First-principles data

Q: What does GW (G0W0 from r2SCAN) give for GaBr₂O₄(ClO₂) [P2₁/m, No. 11]?
A: The calculated E_gap is 5.10 eV.

Q: What does HSE06 give for CsBiNb₂O₇ [Pmc2₁, No. 26]?
A: The calculated E_gap is 4.02 eV.

Task: estimate the r2SCAN+U result for pyrophanite (manganese titanate) [R3̄, No. 148].
Answer: calculated E_gap 2.64 eV

Q: What does HSE06 give for Rb2CrO4 [Pnma]?
A: The calculated E_gap is 4.60 eV.

Task: estimate the r2SCAN+rVV10 result for tin(II) iodide (SnI₂) [C2/m, No. 12].
Answer: calculated E_gap 1.82 eV
As measured, it has a band gap of 2.4 eV.

Task: estimate the r²SCAN result for HfAu₂Zn [P4/mmm, No. 123].
Answer: calculated E_gap 0.00 eV

Q: What does G0W0 with spin-orbit coupling give for TlAuO₂ [Cmcm, No. 63]?
A: The calculated E_gap is 2.26 eV.

Q: What does HSE06 give for Ba₄Zn(PO₄)₃ [P3̄m1, No. 164]?
A: The calculated E_gap is 4.25 eV.

Q: What does DD-RSH-CAM with spin-orbit coupling give for Rb₂H₂TeSe [Pm, No. 6]?
A: The calculated E_gap is 4.15 eV.

Task: estimate the GW (G0W0 from r2SCAN) result for CsClO₂ [Cmcm, No. 63].
Answer: calculated E_gap 6.06 eV

Q: What does HSE06 give for Sr₃Mn₄Hg₂P₆ [C2/m, No. 12]?
A: The calculated E_gap is 0.96 eV.

Task: estimate the r²SCAN result for Re₂BeSi [Fm3̄m, No. 225].
Answer: calculated E_gap 0.00 eV

Q: What does PBEsol give for Nd₂Ti₃O₉ [C2/m, No. 12] (remark: 4f levels left out)?
A: The calculated E_gap is 2.38 eV.

Q: What does HSE06 give for Cd2SnSiAs4 [I-4]?
A: The calculated E_gap is 0.92 eV.

Q: What does HSE06 give for rubidium thiocyanate (RbSCN) [Cm, No. 8]?
A: The calculated E_gap is 5.37 eV.

Q: What does r2SCAN+rVV10 give for Nd₃Bi₇ [Cmmm, No. 65] (remark: 4f levels left out)?
A: The calculated E_gap is 0.00 eV.

Task: estimate the GW (G0W0 from r2SCAN) result for Na5Li4Ta3S12 [I-42m] (start: r²SCAN).
Answer: calculated E_gap 4.51 eV

Task: estimate the HSE06 result for CrSeBr [P42/mmc].
Answer: calculated E_gap 0.98 eV

Q: What does HSE06 give for LiGeSbTe₃ [Cc, No. 9]?
A: The calculated E_gap is 0.74 eV.

Q: What does HSE06 give for Lu2Cu2Se3S [P21/m]?
A: The calculated E_gap is 2.29 eV.

Task: estimate the HSE06 result for Li6MgBr6Cl2 [Imm2].
Answer: calculated E_gap 6.07 eV

Task: estimate the r²SCAN result for Ca₃AlN₃ [P2₁/c, No. 14].
Answer: calculated E_gap 3.10 eV

Task: estimate the HSE06 result for sodium zinc fluoride (NaZnF₃) [R3c, No. 161].
Answer: calculated E_gap 6.36 eV

Q: What does r²SCAN give for CaPtAs [I4₁md, No. 109]?
A: The calculated E_gap is 0.00 eV.

Q: What does GW (G0W0 from HSE06) give for PtTiO4 [Cmmm] (start: HSE06)?
A: The calculated E_gap is 1.72 eV.

Q: What does HSE06 give for chromium triiodide (CrI₃) [P6₃/mcm, No. 193]?
A: The calculated E_gap is 1.80 eV.
In experiments on CrI3 (phase not stated), the optical gap is 1.3 eV (single crystal, 1.5 K, absorption edge, in saturating magnetic field, optical absorption).

Task: estimate the r²SCAN result for Bi₂TeF₄ [R3̄m, No. 166].
Answer: calculated E_gap 1.60 eV

Q: What does HSE06 with spin-orbit coupling give for potassium triselenide (K₂Se₃) [Cmc2₁, No. 36]?
A: The calculated E_gap is 1.49 eV.

Q: What does HSE06 give for MgZnTi₂O₆ [R3, No. 146]?
A: The calculated E_gap is 4.78 eV.

Q: What does r2SCAN+rVV10 give for CsRb₂Ag₃Sb₂ [R3̄m, No. 166]?
A: The calculated E_gap is 1.38 eV.

Q: What does HSE06 give for SnGeCl₄ [Amm2, No. 38]?
A: The calculated E_gap is 1.69 eV.

Task: estimate the HSE06 result for Li₄(CN₂)F₂ [Pmna, No. 53].
Answer: calculated E_gap 5.79 eV